SrCu2O2 [I41/amd], B substituting for Cu, 1 in 12
functional: PBE0
calculated largest energy gap near the Fermi level: 2.885 eV
calculated E_LUMO − E_HOMO: 2.885 eV
experimental value: undoped SrCu2O2 (tetragonal, I41/amd): band gap = 3.3 eV (direct)

CrTiHfN3 [P3m1], neutral Hf vacancy, 24-atom cell
functional: M06-SX
remark: not the ground state
max. atomic spin moment ms: 2.955 μ_B

(110)-oriented tetragonal Ti2Mo2Ru surface [I4/mmm, #139], 4.4 Å slab
functional: WC
remark: doubtful: it includes the strain energy of another functional's geometry
γ_surf: 2.83 J m-2

Cu2GeTe3 [Cmc21]
functional: r2SCAN
formation energy: -0.11 eV atom⁻¹
experimental value: Cu2GeTe3 (phase not stated): formation enthalpy = -92 kJ/mol (298 K, EMF)

triclinic Li3IrO4 [P-1, #2]
functional: HSE06
calculated largest energy gap near the Fermi level: 2.138 eV
calculated E_LUMO − E_HOMO: 2.138 eV
max. atomic spin moment ms: 0.980 μ_B

(110)-oriented monoclinic Pd8AuSn2 surface [C2/m, #12], 7.8 Å slab
functional: r2SCAN
work function: 4.53 eV

tetragonal NbVFe2 [P4/mmm, #123], tungsten substituting for vanadium, substitution level 1/8
functional: PBEsol+DMFT
largest long-lived d-shell local moment in the paramagnetic state: 0.974 μ_B
maximum instantaneous local moment of a d shell: 1.955 μ_B

trigonal ScInGaN3 [P3m1, #156], yttrium substituting for scandium (site 2 of 2), substitution level 1/6
functional: r2SCAN
substitution energy: 0.75 eV

Cu2SnCl6 [R3], sheet, 4 layers
functional: r2SCAN+D3(BJ)
remark: doubtful
electron affinity (EA): 5.04 eV

monoclinic NbPtAg3Pd [Pm, #6]
functional: PBEsol
bulk modulus: 171 GPa

(001)-oriented monoclinic Sc2Mo2C3 surface [C2/m, #12], 15.5 Å slab
functional: LDA
electronic density of states near the Fermi level (within about 0.2 eV): 0.564 states/eV per atom

CaPt2AuO6 [C2/m], S substituting for O (3-fold site), 1 in 18
functional: r2SCAN
unit cell dimension a: 7.294 angstrom
b-axis lattice constant: 10.42 angstrom
unit cell dimension c: 3.347 angstrom
doped-site bond distance d_avg, averaged over the 3 nearest neighbours: 2.217 angstrom
relative change in mean atomic volume: 3.194 %